Simulation summary

formula	space group	case	experiment	theory	theoretical VBM–CBM gap [eV]
Sr2BO3Br	P321	-	-	DD-r2SCANH	5.62
trigonal Al$_9$Y$_3$N$_2$	No. 164	-	-	HSE06	0.00
RhNi3Ag2	Amm2	-	-	HISS	0.00
Pt3NiTe8	R-3m	-	-	HSE06+D3(BJ)	0.00
rhombohedral KTlInTiCl$_6$	No. 146	+1% biaxial strain in the (11-20) plane	-	HSE06	2.57
orthorhombic KLaHf$_2$O$_6$	No. 38	-	-	r2SCAN	4.12
monoclinic Ti$_8$CoIr	No. 11	+2.25% shear strain between [001] and [100]	-	HSE06	0.00
cubic Rb$_2$LiScH$_6$	No. 225	-	-	HSE06	4.13
monoclinic Cr$_3$Ge$_5$Se$_2$Te$_6$	No. 8	-	-	r2SCAN	0.00
YGe3	Cmcm	-	-	optB88-vdW	0.00
tetragonal Zr$_2$MnIr$_2$CuAl$_2$	No. 115	-	-	HSE06	0.00
rhombohedral RhRu$_6$	No. 166	-	-	r2SCAN+rVV10	0.00
K4Cd4As2BiSb	I4mm	on the lattice of K4Mg4As2BiSb	-	LDA	0.00
hexagonal FeAl$_5$	No. 189	spins alternating (10-11) planes	-	LDA	0.00
Rb3TaTe4	I-43m	-	-	HSE06	2.08
spinel-type Li$_2$MoO$_4$	-	-	-	r2SCAN	4.31
trigonal Sc$_2$PdNi$_3$Al$_2$	No. 156	-	-	r2SCAN-L	0.00
tetragonal Mo$_2$N	No. 136	on the lattice of V2N	unstrained Mo2N (phase not stated): band gap 0 eV (a metal, no gap)	N12-SX	0.00
CaBi2TiO6	R3	-	-	WC	2.99
monoclinic Sr$_2$Ti$_3$O$_8$	No. 12	-	-	r2SCAN	3.24
rhombohedral Ag$_4$Co$_3$IrTe$_8$	No. 166	-3% biaxial strain in the (0001) plane, other dimensions held	-	PBEsol	0.00
chalcopyrite CuAlTe$_2$	-	-1.6% uniaxial strain along [100]	unstrained CuAlTe2 (I-42d): band gap 2.06 eV (approximate)	r2SCAN	1.69
tetragonal La$_4$PSe$_3$	No. 139	-	-	PBEsol	0.00
tetragonal AgGaTe$_2$	No. 115	-	AgGaTe2 (chalcopyrite, I-42d): band gap 1.32 eV (300 K)	mBEEF	0.00